Calculated properties

compound	space group	functional	calculated band gap [eV]
Ga24ZrSi5O48	P2/m, no. 10	r2SCANh	4.35
cryolite-type sodium hexafluoroyttrate	-	hybrid DFT (HSE06)	8.98
Tl2CuNbS4	C2/c	hybrid DFT (HSE06)	2.54
Ag2HgSiTe4	I-4, no. 82	hybrid DFT (HSE06)	1.17
Y2HfO5	Cmcm, no. 63	hybrid DFT (HSE06)	5.82
Cu2ZnSiTeSe3	Cm, no. 8	hybrid DFT (HSE06)	1.37
SrBiO3	P21/c, no. 14	hybrid DFT (HSE06)	1.19
Ca3La2Ag3VF18	Pm, no. 6	PBE0	4.52